Calculated properties

HSE06 hybrid DFT predicts that monoclinic BiAlO3 (P21/m, #11) has an elastic Debye temperature of 347.5 K.